DFT results

Compound	Symmetry	Case	Functional	Remark	Result
ordered InP₀.₁₂₅As₀.₃₇₅Sb₀.₅	Pm, No. 6	neutral arsenic-on-antimony antisite defect (site 4 of 4), 32-atom cell, from the pure elements	HSE06	doubtful: it includes the strain energy of another functional's geometry	formation energy -0.26 eV
NiRh₅	-	thin (110)-oriented layer, about 8 Å thick ({100} on the underlying cubic axes), with Co for the outermost Ni	HISS	doubtful	work function 4.44 eV
Ag₇Pd₂	P3̄1m, No. 162	(101̄0) face, 17.0 Å film	r2SCAN	-	calculated band gap 0.00 eV
Cu₇Si	Fm3̄m, No. 225	neutral copper vacancy (next to 10 Cu and 2 Si), 32-atom cell, Si-rich	MS1	doubtful: it includes the strain energy of another functional's geometry	formation energy 1.09 eV
Sc6HfZrO12	Pm	-	PBEsol	-	volume 10.9 Å³ per atom
ordered Mg₀.₂₅Cd₀.₂₅Hg₀.₅Te	R3m, No. 160	(112̄0) face, 11.5 Å film	HSE12	-	calculated smallest direct gap 1.828 eV
Mg2Pt5Sb	Pbam	neutral Sb vacancy, 32-atom cell, from the pure elements	MS-B86bl	doubtful: it includes the strain energy of another functional's geometry	formation energy 2.15 eV
V₂Ta₃C₅	C2/m, No. 12	(100) face, 4.4 Å film	PET-OMAD-S (machine-learned potential)	-	surface energy 3.81 J/m²
PdZr₂Si₂	Immm, No. 71	-	PBEsol	-	lowest optical phonon at the zone centre (negative if imaginary) 138.2 cm⁻¹
Hf3S3Se2Te	R3	sheet, 1 layer	HSE06+BSE	-	binding energy of the lowest direct exciton 0.488 eV; energy of the lowest bright exciton 1.456 eV
ordered MoS₀.₅Se₀.₅Te	Cm, No. 8	two-dimensional structure, 2 layers	LDA	doubtful	electron affinity 4.31 eV
MgOsO4	P2/c	-	PBEsol	-	volume 10.9 Å³ per atom